Computed values

compound	symmetry	case	method	remark	result
InGaZnO4 (R3m) with Hf on 11.1% of the Ga sites (1.4×10²¹ cm⁻³)	-	crystal with Ga and Zn in separate layers, periodic array of neutral dopants, at the undoped r2SCAN lattice, no spin-orbit coupling	TASK on r2SCAN geometries	the same calculation in HSE06 missed its lab check	c-axis optical effective mass of the undoped host at the same electron density in the rigid-band approximation 0.557 m_e; optical mass tensor component normal to c for undoped host bands rigidly filled to the same electron density 0.444 m_e
clean In2O3(111) slab with the bixbyite structure	-	reaction InCl3(THF)* + 3 H* (on O) → In vacancy holding 3 H + InCl3(THF)(g) at a top In atom (originally bonded to 5 O), 1.78 nm² cell	HSE06-D3(BJ)//r2SCAN+rVV10	not checked against measurements; a state may be metastable; the last uptake includes an O atom's return to its site	energy to desorb the etch product 2.93 eV
isolated neutral He–Rh diatomic system	-	lowest electronic state found, spin-unrestricted	scalar-relativistic Hartree-Fock	unlike r2SCAN's	net number of unpaired electrons at 1.4 Å 3; net number of unpaired electrons at 1.5 Å 3; net number of unpaired electrons at 1.6 Å 3; net number of unpaired electrons at 1.8 Å 3
bare monoclinic HfO2(-111)	-	surface Hf atom (bonded to 5 O, and to 2 F of the adsorbate; 1.3 Å below the adsorbate-free surface's top heavy atom) beside reacted ClF3 (split into ClF (on O) and 2 × F (on Hf)), coverage 0.76 per nm²	HSE06 ΔSCF on r2SCAN+rVV10 geometries	its lab check passed, but had no case like this; other products may be lower; less sure for a transition metal in a compound	ΔBE(Hf 4f7/2) vs. the substrate peak 0.30 eV
PtSrGe	P213, #198	r2SCAN structure	HSE06 + Boltzmann transport with a constant mean free path	not checked against measurements	orbital contribution to the transverse MR ratio (3-axis avg., B·λ = 100 T·nm) 1.1 %; orbital contribution to the transverse MR ratio (3-axis avg., B·λ = 1000 T·nm) 45 %; ordinary (orbital) longitudinal magnetoresistance averaged over three axes at a field–mean-free-path product of 100 T nm 0.58 %; ordinary (orbital) longitudinal magnetoresistance averaged over three axes at a field–mean-free-path product of 1000 T nm 11 %
indium gallium oxide (amorphous, 1 In per 1 Ga)	-	In atom (neighbours O at 2.05, 2.05, 2.08 and 2.25 Å; nearest metal Ga at 3.03 Å; 1.97 Å from the defect) with the most spin in its sphere at an O vacancy (charge +1; the missing O was bonded to 3 In; nearest metals In at 2.0 Å, In at 2.0 Å, In at 2.4 Å, Ga at 3.2 Å and In at 3.5 Å)	r²SCAN	a learned potential made the glass; this form is never the stable one in HSE06	atomic s spin population ρs in the PAW sphere 0.064 electrons; np↑ − np↓ within the atomic PAW sphere 0.052 electrons; d-projected spin population within the atomic PAW sphere 0.011 electrons
Σ5 (11 7 0)/(13 1 0)[001] asymmetric tilt grain boundary in bcc Mo	-	-	r²SCAN	not checked against measurements	work of separation relative to the crystal's relaxed free surfaces 4.71 J m⁻²; bulk work of separation W_sep for the same planes as the GB 6.80 J m⁻²
a-InGaZnO4 (low density, 5.53 g/cc)	-	O atom (bonded to 3 In; 2.70 Å from the defect) at an O vacancy (charge +2; the missing O was bonded to 2 In and 1 Ga; nearest metals In at 2.5 Å, Ga at 3.0 Å, In at 3.0 Å, Zn at 3.1 Å and In at 3.3 Å)	HSE06 on r2SCAN geometries	such values missed their lab check; a learned potential made the glass	C_Q(¹⁷O) 6.41 MHz
c-[C(C(CH2)(CH3))CHCHC(CH3)CHCH]* → c-[C(C(CH)(CH3))CHCHC(CH3)CHCH]* + H* on Ru(0001)	-	-	optB88-vdW//rev-vdW-DF2	the same calculation in rev-vdW-DF2 missed its lab check	Ea from the adsorbed reactant 0.50 eV; transition-state level on the energy profile, with the gas-phase reactant as zero -3.13 eV
bare W(110)	-	reaction [S]* + Ru(tmm)(CO)3 → [S]Ru(tmm)(CO)2* + CO (Ru(tmm)(CO)3 = tricarbonyl(trimethylenemethane)ruthenium) at a full inhibitor layer of butanethiol (bound by BuSH → C4H9* + S* + ½ H2; 2.7 per nm²), less one molecule per cell,, 1.48 nm² cell	rev-vdW-DF2//r2SCAN+rVV10	not checked against measurements; a lower path may exist; the top may be a constrained point on the way into the layer	apparent activation energy relative to the separated reactants -0.39 eV
the gas-phase dissociation PtS⁻ → Pt⁻ + S	-	-	ωB97M-V//ωB97X-D3(BJ)	not checked against measurements; includes a large, rough spin-orbit shift	D(0 K) 4.09 eV
gaseous SiF4(CO)	-	-	PBE0-D3(BJ)	-	coordination bond length Si-F, central atom to ligand 1.561 Å; coordination bond length Si-C, central atom to ligand 3.421 Å; intrinsic atomic orbital (IAO) charge of the central Si atom 2.15 e; QTAIM charge on the central Si 3.35 e
the reaction CHCHCHCHCHCHCHCH* + O* → CHCHCHCHCHCHCCH* + OH* on Cu(111)	-	-	RPBE//rev-vdW-DF2	-	ETS − EIS, with the reactants adsorbed separately as the initial state 1.21 eV
clean RuAl(110) surface	-	surface Ru atom (bonded to 2 H, 6 Al and 4 Ru; 0.1 Å above the adsorbate-free surface's top heavy atom) beside reacted CoCp2 (split into C10H8Co (on Ru) and 2 × H (on Ru)), coverage 1.00 per nm²	r2SCAN ΔSCF on r2SCAN+rVV10 geometries	its lab check passed, but had no case like this; other products may be lower	ΔBE(Ru 3d5/2) vs. the substrate peak 0.19 eV; initial-state Ru 3d5/2 chemical shift referenced to the substrate signal 0.28 eV; Ru 3d5/2 final-state shift vs. the substrate line -0.09 eV
Si–C bond-breaking reaction of SiF3-CH2SiH3 (a cluster modeling SiC or SiCO) with HF2⁻ in water	-	3 further explicit waters, etchant at 1 mol/L, associative path	ωB97M-V/SMD//B3LYP-D4	this method missed its lab check	Gibbs energy ΔG of the post-reactive complex relative to the reactants at infinite separation (25 °C) -90.8 kJ mol⁻¹
gas-phase dissociative electron attachment e⁻ + MoO(acac)2 → MoO(acac) + acac⁻	-	acac: acetylacetonato	PBE0-D3(BJ)//ωB97X-D3(BJ)	not checked against measurements; a ground state's spin is unsure	thermochemical threshold Eth(0 K) 1.45 eV